| compound | space group | case | functional | remark | result | observed |
|---|---|---|---|---|---|---|
| MgGaAlS2Te2 | P1 | - | SevenNet-0 (machine-learned potential) | - | average volume per atom 27.5 Å³/atom | - |
| tetragonal As2In4PSb | I-4 | - | GGA-PBEsol | - | elastic constant C44 33.82 GPa; Poisson's ratio (Voigt–Reuss–Hill average) 0.296; theoretical Vickers hardness (Hv, empirical model) 3.870 GPa; longitudinal sound speed in the polycrystalline material 4.021 km s⁻¹; vt (polycrystal) 2.166 km s⁻¹; elastic-constant Debye temperature TD 234.5 K | - |
| orthorhombic BCuTi | Cmcm | (001)-plane biaxial strain: -1.5% | GGA-PBEsol | - | density of states within about 0.2 eV of the Fermi energy 0.343 states/eV per atom; strain energy Es 6.007 meV/atom; average in-plane stress (σxx + σyy)/2 (tensile > 0) -6.150 GPa | - |
| hexagonal B2BaRh3 | P6/mmm | (0001)-plane biaxial strain: -2% | GGA-PBEsol | - | frequency of the lowest Γ-point optical mode (negative values denote imaginary frequencies) 91.15 cm⁻¹ | - |
| hexagonal Ir3LaRh2 | P6/mmm | - | r²SCAN | - | mass density 14.55 g/cc; ⟨dNN⟩ 2.716 angstrom; unit cell dimension a 5.305 angstrom; cell parameter along the c axis 4.316 angstrom; average distance from the Rh site to its 6 nearest neighbors 2.646 angstrom | - |
| triclinic Br4GaHg | P-1 | - | HSE06+D3(BJ) | without LO-TO splitting | highest phonon wavenumber at q = 0 (without LO–TO splitting) 301 cm⁻¹ | - |
| trigonal LiNi9Pd2 | P-3m1 | - | r²SCAN | - | mass density 9.057 g/cc; ⟨dNN⟩ 2.505 angstrom; unit cell dimension a 5.047 angstrom; cell parameter along the c axis 6.218 angstrom; average distance from the Ni site to its 12 nearest neighbors 2.528 angstrom | - |
| trigonal Ga2Pt2Zn | P-3m1 | - | r²SCAN | - | density of states within about 0.2 eV of the Fermi energy 0.270 states/eV per atom; direction-averaged Drude plasma frequency 6.625 eV; ħω_p,ab 7.001 eV; Drude ħω_p (c-axis component) 5.799 eV; product of resistivity and electron mean free path, averaged over directions 11.40 10⁻¹⁶ Ω m²; in-plane ρλ product 10.30 10⁻¹⁶ Ω m² | - |
| ZnSbAs2 | Cm | - | GGA-PBEsol | - | electrical resistivity at 300 K 30.5 μΩ·cm | - |
| tetragonal GeInMn2 | I4mm | - | r2SCAN+rVV10 | - | density of states within about 0.2 eV of the Fermi energy 0.453 states/eV per atom; mean magnitude of the group velocity on the Fermi surface 6.315 10⁵ m/s; degree of spin polarisation around EF -7.71 %; maximum local spin moment 3.725 μB | - |
| tetragonal Cl4CrRb2 | I4/mmm | - | vdW-DF-cx | - | density of states within about 0.2 eV of the Fermi energy 0.131 states/eV per atom; degree of spin polarisation around EF 100 %; maximum local spin moment 3.642 μB | ordered moment = 3.8 μB (K2NiF4 type, for Cr, 4.3 K, neutron scattering) |
| hexagonal AgCuZr | P-6m2 | - | r²SCAN | - | in-plane ρλ product 12.11 10⁻¹⁶ Ω m²; out-of-plane (c-axis) ρλ product 8.723 10⁻¹⁶ Ω m² | - |
| cubic AgCo4Nb | F-43m | - | GGA-PBEsol | - | average volume per atom 12.2 Å³/atom | - |
| orthorhombic Al3As2InP2 | Amm2 | - | GFN1-xTB (tight binding) | - | average volume per atom 22.6 Å³/atom | - |
| cubic AlIn3P4 | P-43m | uniaxially strained by -3% along [111], zero transverse strain | GGA-PBEsol | doubtful | average high-frequency dielectric constant 10.11; orientationally averaged refractive index in the long-wavelength limit 3.179 | - |
| rhombohedral BaCaS2 | R-3m | at the lattice parameters of SrCaS2 | r²SCAN | - | ⟨dNN⟩ 2.882 angstrom; average distance from the Ba site to its 6 nearest neighbors 3.056 angstrom | - |
| monoclinic Cl2I4K2Ti | C2/m | at the lattice parameters of K2HfCl2I4 | r²SCAN | - | ⟨dNN⟩ 2.753 angstrom; average distance from the Ti site to its 2 nearest neighbors 2.310 angstrom | - |
| TiMo6 | R-3m | - | r²SCAN | without LO-TO splitting | highest phonon wavenumber at q = 0 (without LO–TO splitting) 284 cm⁻¹ | - |
| tetragonal Ga4Ge2SeTe | I-4 | - | r²SCAN | - | harmonic mean of the directional hole effective masses 0.108 mₑ; highest zone-center phonon frequency of the computed cell 293.3 cm⁻¹; mixing energy relative to Ga2GeTe and Ga2GeSe in the I-42d structure 8.903 meV/atom | - |
| monoclinic CdMg3S2Te2 | Pm | +1.5% biaxial strain in (001), no Poisson relaxation | HISS | - | computed minimum vertical band gap 2.207 eV | - |
| trigonal GeINaO6 | P312 | - | HSE | - | computed band gap Eg 4.72 eV | - |
| monoclinic Al3GaN4 | C2/m | (001)-plane biaxial strain: -1% | PET-OMat-S (machine-learned potential) | - | strain energy Es 2.872 meV/atom; average in-plane stress (σxx + σyy)/2 (tensile > 0) -5.325 GPa | - |
| triclinic Br3Hf2ISe4 | P1 | - | r2SCAN+D3(BJ)-ATM | - | E_form -1.29 eV per atom | - |
| rhombohedral BaCuGaSr | R3m | - | vdW-DF3-opt1 | - | density of states within about 0.2 eV of the Fermi energy 0.896 states/eV per atom; mean magnitude of the group velocity on the Fermi surface 2.666 10⁵ m/s | - |
| hexagonal NTi2 | P6_3/mmc | - | GGA-PBEsol | - | mass density 4.978 g/cc; ⟨dNN⟩ 2.119 angstrom; unit cell dimension a 2.888 angstrom; cell parameter along the c axis 10.14 angstrom; average distance from the Ti site to its 3 nearest neighbors 2.119 angstrom | NTi2 (P42/mnm): density = 4.913 g/cm³ (X-ray density) |
| tetragonal In2La5N2Ti | I4/mmm | - | r²SCAN | doubtful: the average over energy may be far from the value at the Fermi level itself, and can even change the other way | density of states within about 0.2 eV of the Fermi energy 0.570 states/eV per atom | - |
| Co2CuAl | Fm-3m | - | HSE | doubtful | average volume per atom 13.0 Å³/atom | - |
| tetragonal AlCNbSc2 | P4/mmm | - | GGA-PBEsol | - | bulk modulus B0 133 GPa | - |
| W3Rh | Fm-3m | - | BEEF-vdW | - | average volume per atom 15.9 Å³/atom | - |
| rhombohedral InPd3Sr2 | R-3m | - | r²SCAN | - | average volume per atom 21.9 Å³/atom | - |
| tetragonal CrTa2Ti | P4/mmm | - | HISS+SOC | - | density of states within about 0.2 eV of the Fermi energy 0.801 states/eV per atom; mean magnitude of the group velocity on the Fermi surface 4.083 10⁵ m/s | - |
| MgZr2Ga | P4/mmm | - | LDA | - | average volume per atom 18.8 Å³/atom | - |